DFT results

Task: estimate the rev-vdW-DF2 result for MoOF on the (321) surface of molybdenum.
Answer: change in zero-point energy upon adsorption 0.04 eV, Bader net charge Q_ads -1.15 e, adsorption-induced work function change at a coverage of one adsorbate per 1.11 nm² 0.06 eV and top harmonic vibrational frequency of the adsorbed species 537 cm^-1

Q: What does rev-vdW-DF2 give for surface-bound Br2 on silicon-terminated tetragonal MoSi2(112)?
A: The change in zero-point energy upon adsorption is 0.01 eV, the Bader net charge Q_ads is -0.74 e, the adsorption-induced work function change at a coverage of one adsorbate per 1.24 nm² is 1.29 eV and the top harmonic vibrational frequency of the adsorbed species is 179 cm^-1.

Q: What does rev-vdW-DF2 give for the Si(CH3)3(OC(CF3)(CHC(CF3)(O)))/Ru(0001) adsorption system?
A: The change in zero-point energy upon adsorption is -0.07 eV, the Bader net charge Q_ads is -1.04 e, the adsorption-induced work function change at a coverage of one adsorbate per 1.59 nm² is -0.59 eV and the top harmonic vibrational frequency of the adsorbed species is 3063 cm^-1.